Simulation summary

At the optB88-vdW level, Ni3SeO5 [R3, #146] (remark: doubtful: it includes the strain energy of another functional's geometry) shows an energy of mixing ΔE_mix (reference states: NiO2 and NiSe2, both in space group P-3m1) of 95.33 meV/atom.
According to optB88-vdW, Ni3Se4O2 [R3, #146] (remark: doubtful: it includes the strain energy of another functional's geometry) has an energy of mixing ΔE_mix (reference states: NiO2 and NiSe2, both in space group P-3m1) of 188.1 meV/atom.